When Sr2ZrRuO6 [Fm-3m] is calculated with LDA+U, the net magnetic moment is 0.16 μB per atom.
When In5GaN2As4 [Cm] (-2% biaxial strain in the (010) plane) is calculated with r2SCAN, the volume is 22.4 Å³ per atom.